First-principles data

According to GGA-PBEsol, undoped tetragonal Hf0.25Zr0.75O2 (P42/nmc) with charge-uncompensated vacancies on 4.69% of O sites (zero stress, one Zr24Hf8O61 special quasirandom structure (SQS)) (remark: not checked against measurements) has a mean electronic dielectric constant of 6.46.
According to r²SCAN, monoclinic (P21/c) ZrO2 with Gd on 3.12% of the cation sites, Sc on 3.12% of the cation sites and compensating vacancies on 1.56% of the O sites (stress-free, one quasi-random Zr30GdScO63 cell) (remark: not checked against measurements) has a mean electronic dielectric constant of 4.79.
According to GGA-PBEsol, m-HfO2 (P21/c) with 75 cat.% Zr filling consecutive cation layers one by one along the polar phase's a axis (fully relaxed Zr24Hf8O64 supercell) (remark: not checked against measurements) has a mean electronic dielectric constant of 5.22.
At the HSE06 level, monoclinic (P21/c) ZrO2 with La on 12.5% of the cation sites and Nb on 12.5% of the cation sites (stress-free, one quasi-random Zr24La4Nb4O64 cell) (remark: not checked against measurements) shows a mean electronic dielectric constant of 4.58.
According to LDA, tetragonal P42/nmc ZrO2 with Gd substituting 12.5% of the cation sites and charge-compensating vacancies on 3.12% of the O sites (polar-phase (111) in-plane lattice, ε∥ = +2%, this phase in its lowest-energy epitaxial orientation, single quasirandom Zr28Gd4O62 supercell) (remark: not checked against measurements; the tetragonal cell is distorted, and is tetragonal only on average) has a mean electronic dielectric constant of 5.37.
According to GGA-PBEsol, Pca2₁ Hf0.5Zr0.5O2 with 6.25% Sc on cation sites and 3.12% F on anion sites (zero stress, one Hf15Zr15Sc2O62F2 special quasirandom structure (SQS)) (remark: not checked against measurements) has a mean electronic dielectric constant of 5.24.
According to HSE06, Gd,Ge-codoped t-HfO2 (P42/nmc) with 12.5% Gd and 6.25% Ge on the cation sublattice and 3.12% of O sites vacant for charge compensation (zero stress, one Hf26Gd4Ge2O62 special quasirandom structure (SQS)) (remark: not checked against measurements; the tetragonal cell is distorted, and is tetragonal only on average) has a mean electronic dielectric constant of 4.32.
At the r2SCAN+rVV10 level, tetragonal P42/nmc HfO2 with La and Nb substituting 12.5% and 12.5% of the cations, respectively (zero stress, one Hf24La4Nb4O64 special quasirandom structure (SQS)) (remark: not checked against measurements; the tetragonal cell is distorted, and is tetragonal only on average) shows a mean electronic dielectric constant of 4.88.
According to r2SCAN+rVV10, (Gd, Ta) co-doped monoclinic ZrO2 (P21/c) with 3.12% Gd and 3.12% Ta on the cation sites (zero stress, one Zr30GdTaO64 special quasirandom structure (SQS)) (remark: not checked against measurements) has a mean electronic dielectric constant of 4.90.
At the LDA level, tetragonal (P42/nmc) ZrO2 with Ga on 6.25% of the cation sites and compensating vacancies on 1.56% of the O sites (clamped to the polar phase's (111) plane at +3% biaxial strain, in its own lowest orientation, one quasi-random Zr30Ga2O63 cell) (remark: not checked against measurements; the tetragonal cell is distorted, and is tetragonal only on average) shows a mean electronic dielectric constant of 5.39.
According to HSE06, monoclinic (P21/c) HfO2 with La on 12.5% of the cation sites and compensating vacancies on 3.12% of the O sites, with the dopants clustered on neighbouring sites (stress-free, Hf28La4O62 cell) (remark: not checked against measurements; the monoclinic phase is strongly distorted) has a mean electronic dielectric constant of 4.21.
At the GGA-PBEsol level, HfO2, tetragonal, S.G. P42/nmc, 6.25% of cation sites occupied by Ti (zero stress, one Hf30Ti2O64 special quasirandom structure (SQS)) (remark: not checked against measurements; the tetragonal cell is distorted, and is tetragonal only on average; the cell is held, and may deform if free) shows a mean electronic dielectric constant of 5.24.
At the GGA-PBEsol level, monoclinic (P21/c) ZrO2 with Al on 3.12% of the cation sites, Ga on 3.12% of the cation sites and compensating vacancies on 1.56% of the O sites (stress-free, one quasi-random Zr30AlGaO63 cell) (remark: not checked against measurements) shows a mean electronic dielectric constant of 5.19.
According to LDA, tetragonal P42/nmc ZrO2 with Yb substituting 6.25% of the cation sites and charge-compensating vacancies on 1.56% of the O sites (zero stress, one Zr30Yb2O63 special quasirandom structure (SQS)) (remark: not checked against measurements) has a mean electronic dielectric constant of 5.52.
According to r2SCAN+rVV10, HfO2, tetragonal, S.G. P42/nmc, 6.25% of cation sites occupied by Si (polar-phase (001) in-plane lattice, ε∥ = +3%, this phase in its lowest-energy epitaxial orientation, single quasirandom Hf30Si2O64 supercell) (remark: not checked against measurements; the tetragonal cell is distorted, and is tetragonal only on average) has a mean electronic dielectric constant of 4.51.
At the r2SCAN+rVV10 level, tetragonal P42/nmc HfO2 with Y substituting 6.25% of the cation sites and charge-compensating vacancies on 1.56% of the O sites (polar-phase (001) in-plane lattice, ε∥ = -3%, this phase in its lowest-energy epitaxial orientation, single quasirandom Hf30Y2O63 supercell) (remark: not checked against measurements) shows a mean electronic dielectric constant of 4.72.
At the r2SCAN+rVV10 level, tetragonal P42/nmc Hf0.5Zr0.5O2 with Ge and Ti substituting 3.12% and 3.12% of the cations, respectively (zero stress, one Hf15Zr15GeTiO64 special quasirandom structure (SQS)) (remark: not checked against measurements; the cell is held, and may deform if free) shows a mean electronic dielectric constant of 4.93.
According to LDA, monoclinic (P21/c) HfO2 with Lu on 12.5% of the cation sites and Nb on 12.5% of the cation sites (stress-free, one quasi-random Hf24Lu4Nb4O64 cell) (remark: not checked against measurements) has a mean electronic dielectric constant of 5.20.
At the HSE06 level, tetragonal (P42/nmc) ZrO2 with Gd on 6.25% of the cation sites and F on 3.12% of the anion sites (stress-free, one quasi-random Zr30Gd2O62F2 cell) (remark: not checked against measurements) shows a mean electronic dielectric constant of 4.63.
At the r2SCAN+rVV10 level, tetragonal P42/nmc HfO2 with Ca substituting 6.25% of the cation sites and charge-compensating vacancies on 3.12% of the O sites (polar-phase (001) in-plane lattice, ε∥ = +2%, this phase in its lowest-energy epitaxial orientation, single quasirandom Hf30Ca2O62 supercell) (remark: not checked against measurements; the tetragonal cell is distorted, and is tetragonal only on average) shows a mean electronic dielectric constant of 4.57.
According to r²SCAN, monoclinic HfO2, space group P21/c, doped with strontium (9.38% of cation sites) and containing 4.69% compensating oxygen vacancies (zero stress, one Hf29Sr3O61 special quasirandom structure (SQS)) (remark: not checked against measurements) has a mean electronic dielectric constant of 4.37.
According to GGA-PBEsol, Hf0.5Zr0.5O2, tetragonal, S.G. P42/nmc, 6.25% of cation sites occupied by Ce (polar-phase (111) in-plane lattice, ε∥ = 0%, this phase in its lowest-energy epitaxial orientation, single quasirandom Hf15Zr15Ce2O64 supercell) (remark: not checked against measurements) has a mean electronic dielectric constant of 5.55.
At the LDA level, tetragonal P42/nmc ZrO2 with Al and Ta substituting 6.25% and 6.25% of the cations, respectively (polar-phase (001) in-plane lattice, ε∥ = -2%, this phase in its lowest-energy epitaxial orientation, single quasirandom Zr28Al2Ta2O64 supercell) (remark: not checked against measurements) shows a mean electronic dielectric constant of 5.52.
According to r2SCAN+rVV10, Y–Sc co-doped polar o-phase ZrO2 (Pca2_1) with Y on 3.12% and Sc on 3.12% of cation sites, compensated by vacancies on 1.56% of O sites (zero stress, one Zr30YScO63 special quasirandom structure (SQS)) (remark: not checked against measurements) has a mean electronic dielectric constant of 4.98.